DFT results

Q: What does GGA-PBEsol give for GaRuF₆ in R-3?
A: The Hill shear modulus is 35.90 GPa, the E_Hill is 84.32 GPa, the C11 is 78.91 GPa, the C12 is -1.24 GPa, the C13 is 40.69 GPa and the C33 is 109.6 GPa.

Q: What does MACE-MPA-0 (machine-learned potential) give for Ga₂Ti₆Se in Fm-3m?
A: The Hill shear modulus is 27.85 GPa, the E_Hill is 76.88 GPa, the C11 is 136.9 GPa, the C12 is 92.31 GPa, the C44 is 32.32 GPa and the Poisson's ratio (Hill) is 0.380.

Q: What does MACE-MPA-0 (machine-learned potential) give for GaVMgO₄ in Imma?
A: The Hill shear modulus is 79.31 GPa, the E_Hill is 206.7 GPa, the Poisson's ratio (Hill) is 0.303, the longitudinal sound speed in the polycrystalline material is 7.808 km/s, the polycrystalline shear wave velocity is 4.149 km/s and the Debye temperature from elastic constants is 625.2 K.

Q: What does SevenNet-l3i5 (machine-learned potential) give for Au₂Sc₃Si₄ in C2/m?
A: The Hill shear modulus is 23.77 GPa, the E_Hill is 65.80 GPa, the Poisson's ratio (Hill) is 0.384, the longitudinal sound speed in the polycrystalline material is 4.354 km/s, the polycrystalline shear wave velocity is 1.888 km/s and the Debye temperature from elastic constants is 243.4 K.

Task: estimate the SevenNet-0 (machine-learned potential) result for YInSe₂ in Cmme.
Answer: Hill shear modulus 11.88 GPa, E_Hill 31.53 GPa, Γ-point frequency of the computational cell's topmost phonon branch 187.6 cm^-1, Poisson's ratio (Hill) 0.327, longitudinal sound speed in the polycrystalline material 2.853 km/s and polycrystalline shear wave velocity 1.446 km/s

Q: What does MACE-MPA-0 (machine-learned potential) give for IrTiGe in P-62m?
A: The Hill shear modulus is 73.09 GPa, the E_Hill is 196.3 GPa, the ΔE relative to Pnma is 34.58 meV/atom, the Poisson's ratio (Hill) is 0.343, the longitudinal sound speed in the polycrystalline material is 5.204 km/s and the polycrystalline shear wave velocity is 2.547 km/s.

Q: What does MACE-MPA-0 (machine-learned potential) give for Y₄PSe₂O in P2/m?
A: The Hill shear modulus is 49.42 GPa, the E_Hill is 124.1 GPa, the Poisson's ratio (Hill) is 0.256, the longitudinal sound speed in the polycrystalline material is 5.249 km/s, the polycrystalline shear wave velocity is 3.006 km/s and the Debye temperature from elastic constants is 358.8 K.

Q: What does PET-OMat-S (machine-learned potential) give for Sc2TiC2 in C2/m?
A: The Hill shear modulus is 78.41 GPa, the E_Hill is 192.7 GPa, the Poisson's ratio (Hill) is 0.229, the longitudinal sound speed in the polycrystalline material is 7.785 km/s, the polycrystalline shear wave velocity is 4.617 km/s and the Debye temperature from elastic constants is 622.7 K.

Q: What does SevenNet-l3i5 (machine-learned potential) give for BaAgInGa2 in Imm2?
A: The Hill shear modulus is 13.33 GPa, the E_Hill is 36.47 GPa, the Poisson's ratio (Hill) is 0.367, the longitudinal sound speed in the polycrystalline material is 3.114 km/s, the polycrystalline shear wave velocity is 1.425 km/s and the Debye temperature from elastic constants is 162.9 K.

Q: What does PET-OMat-S (machine-learned potential) give for Ga₃Zn₄MnY₂ in P-4m2?
A: The Hill shear modulus is 36.94 GPa, the E_Hill is 95.14 GPa, the C11 is 110.5 GPa, the C12 is 48.83 GPa, the C13 is 60.29 GPa and the C33 is 114.9 GPa.

Q: What does GGA-PBEsol give for SnCoF₆ in R-3?
A: The Hill shear modulus is 25.34 GPa, the E_Hill is 56.34 GPa, the C11 is 49.16 GPa, the C12 is -8.38 GPa, the C13 is 24.17 GPa and the C33 is 76.21 GPa.

Q: What does PET-OMat-S (machine-learned potential) give for TaK₃Se₃Te in Cmc2₁?
A: The Hill shear modulus is 7.86 GPa, the E_Hill is 19.68 GPa, the Poisson's ratio (Hill) is 0.252, the longitudinal sound speed in the polycrystalline material is 2.490 km/s, the polycrystalline shear wave velocity is 1.433 km/s and the Debye temperature from elastic constants is 143.6 K.

Task: estimate the PET-OMat-S (machine-learned potential) result for ZnFeMn₂C in P4/mmm.
Answer: Hill shear modulus 70.68 GPa, E_Hill 183.1 GPa, C11 275.4 GPa, C12 54.28 GPa, C13 90.48 GPa and C33 331.1 GPa

Task: estimate the PET-MAD-S 1.6 (machine-learned potential) result for ZnCdP8 in P-1.
Answer: Hill shear modulus 31.04 GPa, E_Hill 79.67 GPa, Poisson's ratio (Hill) 0.283, longitudinal sound speed in the polycrystalline material 5.317 km/s, polycrystalline shear wave velocity 2.923 km/s and Debye temperature from elastic constants 360.7 K

Q: What does PET-OMat-S (machine-learned potential) give for Co₄Hf₃Ge₄ in Immm?
A: The Hill shear modulus is 92.85 GPa, the E_Hill is 235.3 GPa, the Poisson's ratio (Hill) is 0.267, the longitudinal sound speed in the polycrystalline material is 5.194 km/s, the polycrystalline shear wave velocity is 2.928 km/s and the Debye temperature from elastic constants is 395.0 K.

Task: estimate the PET-OMat-S (machine-learned potential) result for NiMnCo₂Ru₄ in Amm2.
Answer: Hill shear modulus 125.6 GPa, E_Hill 316.6 GPa, Poisson's ratio (Hill) 0.261, longitudinal sound speed in the polycrystalline material 5.986 km/s, polycrystalline shear wave velocity 3.406 km/s and Debye temperature from elastic constants 489.8 K